{"formula": "monoclinic lanthanum niobium oxide La₃Nb₈O₂₄", "sg": "C2/m", "xc": "r²SCAN", "n(O 2p) per atom summed over filled states": 4.8, "mean energy of the filled oxygen 2p states measured from the Fermi level [eV]": -5.15}